DFT results

formula & symmetry & case & theory & ionization energy [eV] \\
\hline
Mg$_2$Cd$_3$Te$_5$(100) & Imm2 & 9.2 Å thin film & r2SCAN & 5.81 \\
RbVO$_3$(010) & Pbcm & 11.3 Å thin film & r2SCAN & 6.46 \\